When dissociation of adsorbed Si2H6 into 2 adsorbed SiH3 on the Si-terminated CoSi2(111) surface precovered with 9.9 Cl per nm² (cell cross-section 1.12 nm^2) is calculated with harmonic transition-state theory on rev-vdW-DF2 (remark: this method missed its lab check on clean surfaces' barriers; the surface itself rearranges; the layer has a lower arrangement that the search missed; the layer rearranges into a higher form than its reference, and a lower one may exist; may include a further rebuilding of the surface; no saddle, and the path may rise further), the log10(kf/s⁻¹) at 200 °C is -30.7, the log10(kf/s⁻¹) at 300 °C is -23.0 and the log10(kf/s⁻¹) at 400 °C is -17.6.

We ran r2SCAN+rVV10 on the band of the bend of OH bonded to two Hf (the highest in wavenumber of 5 such; one mode per cell) at the reacting site after the step O-H* + (O)2HfCl2* → (O)3HfCl* + HCl (earlier: HfCl4 binds at O-H and loses Cl as HCl, then the grafted group loses Cl as HCl to another O-H; one surface proton had also moved) on hydroxylated m-HfO2(001) (7.6 μ-OH per nm²) (supercell cross-section 1.1 nm²) (remark: such values missed their lab check in r2SCAN+rVV10; the product may have lower forms) and found that its harmonic vibrational wavenumber ν̃ is 1157 1/cm and its harmonic wavenumber with deuterium substituted for hydrogen is 832 1/cm.

We ran r2SCAN ΔSCF on r2SCAN+rVV10 geometries on an N atom (in NO; bonded to O, and to C of the surface) of reacted NO (turned into CH3NO (with CH3 from the slab, on Si)) on a-SiO2 (4.1 Si-CH3/nm²) (adsorbed at an areal density of 0.69/nm²) (remark: its lab check passed, but had no case like this; one small patch, and a learned potential made the glass; other products may be lower; less sure, as electrons probably drifted into a level that the hole pulls down; about the mean of a spin-split line) and found that its EB(N 1s) (adsorbate-free surface E_vac = 0, calibrated to one experimental line) is 405.91 eV.

When one triplet O2 molecule in a-Sc2O3 (most favorable site in one cell, center to nearest glass atom 1.01 Å before insertion, shortest contact after insertion 2.21 Å for O–Sc, no thermal motion) is calculated with r2SCAN+rVV10 (remark: a learned potential made the glass; bonds of the glass change; the search can miss sites where the gas takes an electron or reacts; the gas is partly an ion, which semilocal DFT favours; some of the gas's spin passes to the glass), the molecular Bader charge is -0.96 e, the fraction of the free-molecule spin retained on the molecule is 0.41, the molecular bond length d is 1.351 angstrom, the max. glass-atom displacement is 1.58 angstrom and the E_strain (glass) is 2.93 eV.

We ran PBEsol on HSE06 geometries on Mn on B's site in BN [F-43m] (charge -1, spin 5/2, about Td symmetry, nucleus: Mn with 4 N at 1.86 Å, part of the defect and with the most spin) (remark: not checked against measurements) and found that its manganese-55 quadrupolar coupling constant is 0.00 MHz.

When the aqueous cleavage of the Al-Sb bond of AlCl2(H2O)-SbH2 (a cluster model of AlSb) by acid hydrolysis with H3O⁺ (3 further explicit waters, etchant at 1 mol/L, hydrolysis) is calculated with PBE0-D3(BJ)/SMD//B3LYP-D4 (remark: this method missed its lab check; the change with temperature is unreliable; the metal has fewer neighbors than in many solids, so may react far more easily than its film; the metal may hold too few waters; ωB97M-V's barriers on metals are below measured ones), the log10 of the per-bond transition state theory rate in s⁻¹ at 80 °C in 1 M etchant is 4.6 and the log10 of the per-bond transition state theory rate in s⁻¹ at 160 °C in 1 M etchant is 4.4.

When polar orthorhombic (Pca21) HfO2 with Y on 3.12% of the cation sites and H on 1.56% of the anion sites (stress-free, one quasi-random Hf31YO63H cell, single domain, axis 1 the long one and 3 along the polarization as counted from fluorite) is calculated with r2SCAN meta-GGA (remark: not checked against measurements), the elastic tensor component C44 is 95 GPa, the elastic tensor component C55 is 90 GPa and the elastic tensor component C66 is 132 GPa.

We ran RPBE on Co diffusion along the Σ5 (210)[001] symmetric tilt grain boundary in fcc Cu (remark: the same calculation in r2SCAN missed its lab check) and found that its activation enthalpy of diffusion in the [001] direction, including any defect formation enthalpy is 0.78 eV, its activation enthalpy of diffusion in the [1-20] direction, including any defect formation enthalpy is 0.78 eV, its change in diffusion activation energy from bulk to boundary (direction of lowest activation energy) is -1.06 eV and its Ea,gb(min) − Ea,bulk + ΔE_seg is -1.06 eV.

When SiH2I2* dissociation into SiH2I* and I* on Si-terminated NiSi2(111) with 8.7 preadsorbed Cl atoms per nm² (cell cross-section 1.15 nm^2) is calculated with harmonic transition-state theory on r2SCAN+rVV10//rev-vdW-DF2 (remark: the same calculation in rev-vdW-DF2 missed its lab check on clean surfaces' barriers; the barrier may be too high, as the path starts above the reactants' lowest state; the surface itself rearranges; the layer rearranges into a higher form than its reference, and a lower one may exist), the log10 γ (reaction probability per gas-phase collision with the surface, no blocking by the layer, 300 °C) is -25.8.

When an F atom (bonded to W; F-W 1.84 Å; one of 2 alike) of intact adsorbed WF6 on clean GaN(10-10) surface (adsorbed at an areal density of 1.01/nm²) is calculated with r2SCAN+rVV10 (remark: partly dissociated, with a bond stretched by over 18%), the height relative to the topmost heavy atom of the surface before adsorption is 2.4 angstrom.

We ran r2SCAN with HSE06 band edges on a C interstitial defect in cubic Al8SbAs7 [F-43m, No. 216] (atomically ordered alloy) (remark: a charge may not be stable; a lower state may be missing) and found that its lowest stable defect charge state is -2 e.

When N_O + H near the interface of amorphous HfO2 on amorphous InGaZn4O7 (in the amorphous InGaZn4O7, 2.7 Å away from interface 1) is calculated with r2SCAN meta-GGA (remark: one site in one model; the glass itself may hold the carrier; the passivant doesn't stay bonded at the defect; includes a wider rearrangement of the stack; an unsure charge correction; its depth differs with its charge; the same calculation in HSE06 missed its lab check), the Fermi level above the amorphous InGaZn4O7 VBM at which charge states +6 and +5 have equal formation energy is 0.39 eV and the Fermi level above the amorphous InGaZn4O7 VBM at which charge states +5 and 0 have equal formation energy is 1.03 eV.

When Sc- and V-codoped o-ZrO2 (Pca2₁), Sc at 9.38% and V at 9.38% of the cation sublattice (0 GPa, one Zr26Sc3V3O64 quasirandom supercell, lowest of the unconstrained ferroelectric switching paths found, 32 formula units) is calculated with DFT-LDA (remark: not checked against measurements), the ferroelectric switching barrier is 9.0 meV per formula unit.

We ran optB88-vdW//rev-vdW-DF2 on the reaction Ti(C6H6)2(g) + NH3(g) → TiN(s) + 2 C6H6(g) + 3/2 H2(g) (remark: this method missed its lab check, putting depositions too far uphill) and found that its reaction energy from total electronic energies is -3.05 eV, its reaction free energy ΔG(T = 200 °C, pi = 1 bar for each gas) is -4.11 eV, its reaction free energy ΔG(T = 300 °C, pi = 1 bar for each gas) is -4.27 eV and its reaction free energy ΔG(T = 400 °C, pi = 1 bar for each gas) is -4.43 eV.

When an O atom (bonded to 1 In and 2 Ga; 2.79 Å from the defect) at an O vacancy (charge +2; the missing O was bonded to 1 In and 2 Ga; nearest metals Ga at 1.9 Å, In at 2.2 Å, Ga at 2.3 Å, Ga at 3.2 Å and Ga at 3.3 Å) in amorphous In-Ga mixed oxide with a molar In-to-Ga ratio of 1:5 is calculated with HSE06 on r2SCAN geometries (remark: such values missed their lab check; a learned potential made the glass), the electric quadrupole coupling constant C_Q of the O-17 nucleus is 6.16 MHz.

When cyclo[CH2CHCHCHCHCHCHCH]* → cyclo[CCHCH2CHCHCHCHCH]* + H* on Rh(100) is calculated with rev-vdW-DF2 (remark: not checked against measurements), the energy of reaction with all species adsorbed separately is 0.23 eV.

We ran harmonic transition-state theory on r2SCAN+rVV10//rev-vdW-DF2 on the reaction Ru(PhEt)(chd)* → Ru(cyclo[CH2CHCHCHCHCH])(PhEt)* + H* on Ru(0001) (PhEt: ethylbenzene, chd: 1,3-cyclohexadiene) (remark: the same calculation in rev-vdW-DF2 missed its lab check on barriers; an adsorbate's ring lies on the surface, and has nearly left its metal) and found that its log10 of the reverse rate coefficient in s⁻¹ per surface site at 300 °C, for unit coverages of the reacting species is -20.9.

When wurtzite AlN alloyed with Ca and Sn at 25% and 25% of the cation sites, respectively (fully relaxed Al24Ca12Sn12N48 supercell, one special quasi-random structure) is calculated with r2SCAN+rVV10, the average QTAIM atomic charge of Al is 2.48 e, the average QTAIM atomic charge of Ca is 1.45 e, the average QTAIM atomic charge of Sn is 1.96 e and the average QTAIM atomic charge of N is -2.09 e.

We ran LC-ωPBE-D3(BJ)/SMD//B3LYP-D4 on the aqueous cleavage of the Ge-Ge bond of GeH2-Ge on an edge of a ten-atom cage cut from germanium and capped with H, as on a (100) face (a cluster model of germanium) by HF (direct reaction in 1 M etchant without forming an adduct, 3 extra explicit solvent waters) (remark: this method missed its lab check) and found that its G(reactant complex) − G(separated reactants) at 25 °C is 21.6 kJ/mol, its ΔG(separated reactants → TS, 25 °C) for concerted Ge–F formation, Ge–Ge cleavage and 4 H transfers is 176.5 kJ/mol and its Gibbs energy ΔG of the post-reactive complex relative to the reactants at infinite separation (25 °C) is 44.1 kJ/mol.

We ran HSE06 hybrid DFT on Sb substituting for the Si of a Si dangling bond with three N back-bonds near the interface of Si3N4 on the polar faces of GaN (5.1 Å deep in a-Si3N4 on N-face GaN (000-1), interface 2) (remark: one site in one model) and found that its M_tot (spin) for charge state -2 is 0.00 μB, its shortest bond distance from the Sb atom, to a neighbouring N, charge state -2 is 2.105 angstrom and its IAO charge of the Sb atom, charge state -2 is 0.61 e.

When Al on Ga's site with added H near the interface of amorphous SiO2 on β-Ga2O3(-201) (2.5 Å into the β-Ga2O3 from interface 1) is calculated with TASK (remark: one site in one model; one charge is only metastable; its depth differs with its charge; the same calculation in HSE06 missed its lab check), the charge transition level (CTL) +2/+1 with the β-Ga2O3 VBM set to zero is -0.68 eV.

When a Ga dangling bond (backed by three N) with added H near the interface of HfO2 on GaN(0001) (0.7 Å into the GaN from interface 1, the Ga face, (0001), of GaN against HfO2) is calculated with HSE06 hybrid DFT (remark: one site in one model), the M_tot (spin) for charge state 0 is 0.00 μB.

When gaseous i-Si4H10 (name: isotetrasilane) is calculated with binary-encounter-Bethe (BEB) theory on G0W0 levels//ωB97X-D3(BJ) (remark: not checked against measurements), the σ_ion (total, electron impact, 100 eV) is 16.6 Å², the σ_ion (total, electron impact, 200 eV) is 12.0 Å², the σ_ion (total, electron impact, 500 eV) is 6.58 Å² and the σ_ion (total, electron impact, 1000 eV) is 3.87 Å².

When the half-reaction [VOF(OH)(H2O)3](aq) + H⁺(aq) + e⁻ ⇌ [VF(OH)2(H2O)3](aq) is calculated with ωB97M-V/SMD//B3LYP-D4 with no outer waters (remark: this method missed its lab check; the method's mean absolute error on like measurements is 0.49 V), the standard redox potential (vs. SHE) is 0.55 V.